NiSe2 (C2/m) by DFT (PBEsol) -> average DOS within approximately ±0.2 eV of the Fermi level 0.539 states/eV per atom
K2TaAlO6 (Fm-3m), -4.5% strain along [001], no Poisson relaxation by SOGGA -> average DOS within approximately ±0.2 eV of the Fermi level 0.586 states/eV per atom, E_strain 27.60 meV per atom, σ (uniaxial, tension positive) -17.78 GPa
MgCoPI (Pmm2) by DFT (r2SCAN) -> average DOS within approximately ±0.2 eV of the Fermi level 0.266 states/eV per atom, mean Fermi velocity ⟨vF⟩ 4.073 10⁵ m/s, DOS spin polarization near EF -50.86 %, largest on-site spin moment 2.101 μ_B
HfTaSnSe6 (Cm) by r2SCAN-L -> average DOS within approximately ±0.2 eV of the Fermi level 0.250 states/eV per atom